First-principles data

the reaction CH3CH2OH* → CH2CH2OH* + H* on Ir(111) precovered with 2.9 CH2CHCH2 per nm², 1.03 nm² cell by rev-vdW-DF2 (remark: this method missed its lab check on clean surfaces' barriers) => barrier height from the adsorbed reactant to the transition state 0.84 eV, reverse barrier referenced to the products adsorbed separately 0.94 eV
zinc-blende GeSi [F-43m], interstitial Au, ordered model, charge +1, no free-carrier scattering by HSE06 (partly with r2SCAN force constants) + T-matrix and Boltzmann transport (remark: the same calculation in r2SCAN missed its lab check on dopants that give free carriers; may not be converged in the phonon mesh; rough, as it's largely extrapolated to long waves; the real, disordered material conducts heat much less well; rough, as an atom is too loosely held to be harmonic) => phonon thermal conductivity at room temperature and a defect density of 1 × 10²¹ cm⁻³ 8.64 W/mK
hexagonal gallium mononitride, (Sn<sub>Ga</sub>–Ca<sub>Ga</sub>) defect complex, charge 0, atom: Sn with 4 N at 2.00 to 2.06 Å, part of the defect by PBEsol ΔSCF on r2SCAN geometries (remark: such values missed their lab check, which had only other elements) => Sn 3d XPS chemical shift vs. Sn on the Ga site (q = +1) -0.48 eV
o-hafnium(IV) oxide [Pca2<sub>1</sub>], (Si<sub>Hf</sub>–F<sub>O</sub>) defect complex, charge +1, at a 3-fold site of O, C1 symmetry, atom: the defect's F, with 2 Hf as neighbours by r²SCAN => Hf–F–Hf bond angle 134 degrees
cubic yttrium sesquioxide, point defect Fe<sub>Y</sub>, on Y bonded to 6 O at 2.28 Å on average, magnetization 4 μB per cell at charge +1 and 5 μB per cell at charge 0 by DD-r2SCAN (remark: the host also self-traps holes; from an extrapolated curve; such barriers missed their lab check, and real ones can be far lower) => hole capture barrier E<sub>b</sub> (classical, CCD, initial charge state q = 0) 0.02 eV
O-vacancy defect in amorphous SnO<sub>2</sub>, average over sites by DD-PBE0 (remark: a learned potential made the glass; not checked against measurements; only 6 of 24 sites gave a value; in r2SCAN it would probably ionise first at most sites; a larger cell would probably lower r2SCAN's barrier at most sites) => minimum one-hop energy barrier for vacancy migration, charge 0 2.16 eV
unmodified NiAl (110) surface, ordered monolayer of the carboxylic acid C3H6O2 (R-COOH → RCOO* + ½ H2, R = ethyl) by rev-vdW-DF2 (remark: not checked against measurements; a small difference, which magnifies errors) => energy change per molecule added on taking the packing density from 3.46 to 4.33 per nm² (negative if energy is released) -1.7 eV
N-site-doped AlN (P63mc, [Te]/([Te]+[N]) = 2.78%, N_Te = 1.3×10²¹ cm⁻³), neutral-dopant supercell, cell held at the pristine r2SCAN lattice, mirror-only site symmetry, spin-orbit coupling omitted by r²SCAN (remark: not checked against measurements; the valence band edge is ill-defined) => calculated mean energy of the majority-spin Te p level in the gap above the valence band edge 0.55 eV, calculated lower edge of the majority-spin Te p in-gap level relative to the valence band maximum 0.30 eV, calculated maximum energy of the majority-spin Te p-derived gap states above the VBM 1.00 eV, occupation of the in-gap majority-spin Te p state 100 %, Te site projection of the spin-majority Te p-derived gap state 41 %
amorphous oxide with a metal composition of In:Ga:Zn = 2:3:1, In atom (bonded to 6 O; 2.76 Å from the defect) at interstitial H (charge +1; as a hydroxyl; nearest metals Ga at 2.5 Å, In at 2.6 Å, In at 2.8 Å, In at 2.8 Å and In at 3.1 Å) by r²SCAN (remark: not checked against measurements; a learned potential made the glass; without the cell's charged background, about 0.2 eV higher per unit of positive charge; with the core hole its sign may differ) => In 1s BE shift (initial state only) vs. mean In BE of the defect-free film 0.19 eV, change in the atom's initial-state In 1s binding energy on introducing the defect 0.30 eV
O on N's site with added H near the interface of Al2O3 on GaN(0001), 6.2 Å inside GaN from interface 2, Al<sub>2</sub>O<sub>3</sub>/GaN on the (000-1) N face by HSE (remark: one site in one model; this method missed its lab check) => isotropic part of the 69Ga hyperfine tensor at the atom with the largest spin, charge state +1 1068.0 MHz
fluorinated wurtzite ZnO(10-10), with 11.9 F per nm², band of the antisymmetric Zn-F stretch of F bonded to three Zn (mixed with the skeletal bend at Zn bonded to four F and O; skeletal bend at Zn bonded to two F and two O; 10 modes per cell), slab model with a cell area of 1.3 nm² by r2SCAN+rVV10 (remark: such values missed their lab check in r2SCAN+rVV10; less sure, as it couples to atoms that were held) => intensity-weighted ⟨ν̃_harm⟩ 374 cm^-1
Li-doped rocksalt ZnO with 4.17% cation substitution and charge-compensating vacancies on 2.08% of the oxygen sites, cell and ions relaxed to zero stress, single Zn<sub>46</sub>Li<sub>2</sub>O<sub>47</sub> SQS cell by r²SCAN (remark: not checked against measurements) => lattice parameter a 4.262 Å